compound  case  theory  remark  work function with the adsorbate [eV]
Ir(111), with a quarter layer of O in fcc hollows (2×2)  reacted SiMe2Cl2 (split into C2H6ClSi (on Ir and O) and Cl (on Ir)), coverage 0.98 per nm²  r2SCAN on r2SCAN+rVV10 geometries  other products may be lower  4.90
bare Cu(111)  intact adsorbed SiMe2(OMe)2, coverage 1.14 per nm²  r2SCAN on r2SCAN+rVV10 geometries  -  3.16